[DD-RSH-CAM] MgZn3Se4 (P-43m), W on Zn's site, an ordered alloy: nearest-neighbour distance dNN of W (neighbour: Se), charge +2 = 2.43 Å, off-center displacement of W (charge state +2) = 0.01 Å, nearest-neighbour distance dNN of W (neighbour: Se), charge +1 = 2.49 Å, off-center displacement of W (charge state +1) = 0.03 Å, nearest-neighbour distance dNN of W (neighbour: Se), charge 0 = 2.55 Å, off-center displacement of W (charge state 0) = 0.01 Å